DFT results

r2SCAN predicts that In4Rh2YLa in #38 has an average Bader volume of La of 22.6 Å^3, an average Bader volume of Y of 17.1 Å^3, an average Bader volume of Rh of 23.3 Å^3 and an average Bader volume of In of 23.4 Å^3.
r2SCAN+rVV10 predicts that VTiS4 in #12 has a local magnetic moment on Ti of 0.10 μ_B and a local magnetic moment on V of 1.07 μ_B.
r2SCAN gives Y6SnAs3S2 in C2/m an average interband contribution to Im(ε) in the 800–2500 nm range of 8.3.
r2SCAN gives iron thiogallate in #121 an effective mass of electrons in the (001) plane of 1.5 m₀ and an electron effective mass m_e* along the c direction of 0.85 m₀.